Calculated properties

1. C2 adspecies on the Si termination of CoSi2(111): rev-vdW-DF2 shortest C-Si distance (adsorbate C, surface Si) 1.83 Å, shortest C-Co distance (adsorbate C, surface Co) 2.11 Å, d_C–C of the adsorbed species 1.28 Å
2. cyclo[CH2CHCHCHCHCH]* on Si-terminated C54-TiSi2(111): rev-vdW-DF2 shortest C-Si distance (adsorbate C, surface Si) 2.00 Å, r_max(C–C), adsorbate-internal bonds 1.52 Å
3. CHCHCHCHCHC adsorbed on Si-terminated tetragonal MoSi2(112): rev-vdW-DF2 shortest C-Si distance (adsorbate C, surface Si) 1.85 Å, shortest C-Mo distance (adsorbate C, surface Mo) 2.30 Å, r_max(C–C), adsorbate-internal bonds 1.45 Å
4. CH2CNCH2 adspecies on the Si termination of NiSi2(111): rev-vdW-DF2 shortest C-Si distance (adsorbate C, surface Si) 1.92 Å, shortest C-Ni distance (adsorbate C, surface Ni) 2.11 Å, d(C–H) in the adsorbate 1.10 Å, d_C–C of the adsorbed species 1.48 Å, longest C-N bond length in the adsorbate 1.43 Å
5. SiHN(C(CH3)(NCH(CH3)2))(CH(CH3)2) adsorbed on Ni/Si-terminated NiSi(010) (axes b < a < c): rev-vdW-DF2 shortest C-Si distance (adsorbate C, surface Si) 2.03 Å, shortest N-Si distance (adsorbate N, surface Si) 1.75 Å, shortest Si-Ni distance (adsorbate Si, surface Ni) 2.25 Å, d_C–C of the adsorbed species 1.53 Å, longest C-N bond length in the adsorbate 1.49 Å, d(N–Si) in the adsorbate 1.73 Å